According to PBEsol, TiSi₃O₈ in C222 has an electron effective mass of 3.28 m₀. At the LDA level, a nanosheet of ScPd₅I₂ in I4/mmm (number of layers: 2) shows a density of states N(E) averaged over approximately EF ± 0.2 eV of 0.474 states/eV per atom.